Within optB86b-vdW, AsSb₂Te₄ (space group R3̄m) is found to have a near-Fermi-level density of states (DOS, window half-width ≈ 0.2 eV) of 0.530 states/eV per atom.
Hf5Te4 (space group I4/m) (+3% shear strain between [001] and [100]) was studied in PBEsol, where its near-Fermi-level density of states (DOS, window half-width ≈ 0.2 eV) equals 0.528 states/eV per atom, its strain energy equals 3.912 meV/atom and its shearing stress equals 1.784 GPa.
La4Zn3Cu (space group Pmm2) was studied in optB88-vdW, where its near-Fermi-level density of states (DOS, window half-width ≈ 0.2 eV) equals 1.169 states/eV per atom.
AuCu3-type uranium trialuminide (+0.75% strain applied along the [001] axis) was studied in HSE06 (remark: not the ground state), where its near-Fermi-level density of states (DOS, window half-width ≈ 0.2 eV) equals 0.383 states/eV per atom, its spin polarization near the Fermi level equals 2.04 %, its max. atomic spin moment ms equals 2.380 μ_B, its strain energy equals 0.538 meV/atom and its stress along the uniaxial loading direction (positive for tension) equals 1.127 GPa.
Pb₃Al₂La₂Ge (space group P3m1) (+0.8% strain applied along the [112̄0] axis) was studied in r²SCAN, where its near-Fermi-level density of states (DOS, window half-width ≈ 0.2 eV) equals 0.503 states/eV per atom.
Y₃PSb₂ (space group P3̄m1) ((0001) biaxial strain, ε = +1.5%) was studied in LAK, where its near-Fermi-level density of states (DOS, window half-width ≈ 0.2 eV) equals 0.116 states/eV per atom.
Within BLYP, Sn₂NiCu₄Ag (space group Pm) ((010) biaxial strain, ε = +2%) is found to have a near-Fermi-level density of states (DOS, window half-width ≈ 0.2 eV) of 0.384 states/eV per atom.
Within MS0, WTa₂HfC₃ (space group R3m) is found to have a near-Fermi-level density of states (DOS, window half-width ≈ 0.2 eV) of 0.305 states/eV per atom.
TiMnCoGa (space group F-43m) (-0.8% biaxial strain in the (001) plane) was studied in PBEsol, where its near-Fermi-level density of states (DOS, window half-width ≈ 0.2 eV) equals 1.062 states/eV per atom, its mean carrier speed at the Fermi energy equals 1.337 10⁵ m/s, its spin polarization near the Fermi level equals -89.29 %, its max. atomic spin moment ms equals 0.904 μ_B, its MAE (positive for easy axis) equals -0.004 meV/atom and its magnetocrystalline anisotropy energy density (positive for an easy axis) equals -0.056 MJ/m³.
Lu2BiO2 (space group I4/mmm) (at 2.5 GPa) was studied in r²SCAN+SOC, where its near-Fermi-level density of states (DOS, window half-width ≈ 0.2 eV) equals 0.113 states/eV per atom.
Ba4Mg3Li (space group P4/mmm) was studied in HSE06, where its near-Fermi-level density of states (DOS, window half-width ≈ 0.2 eV) equals 0.911 states/eV per atom, its polycrystalline shear modulus in the Voigt-Reuss-Hill approximation equals 10.44 GPa, its Hill Young's modulus EH equals 25.20 GPa, its elastic stiffness constant C11 equals 23.52 GPa, its elastic stiffness constant C12 equals 11.45 GPa and its elastic stiffness constant C13 equals 8.50 GPa.
Mn2Ni3 (space group R-3m) (-2.4% biaxial strain in the (10-10) plane) was studied in r²SCAN (remark: doubtful), where its near-Fermi-level density of states (DOS, window half-width ≈ 0.2 eV) equals 1.191 states/eV per atom and its max. atomic spin moment ms equals 1.694 μ_B.